Simulation summary

| Crystal | Theory | Remark | E_ads relative to the isolated atom, incorporated or surface-restructured configuration [eV] |
|---|---|---|---|
| single Ta atom adsorbed on Au(111) | r2SCAN+rVV10 | this method missed its lab check on metal adatoms; one such structure, met by chance | -6.595 |
| a single Ru adatom on Cu(100) with Sn in a quarter of its top layer | r2SCAN+rVV10 | this method missed its lab check on metal adatoms; a lower site may have been missed; the added element's arrangement is assumed; one such structure, met by chance | -5.440 |
| a single Ga adatom on bare β-Si3N4(0001) | r2SCAN+rVV10 | this method missed its lab check on metal adatoms; the surface is metastable, as it has a lower form; one such structure, met by chance | -3.508 |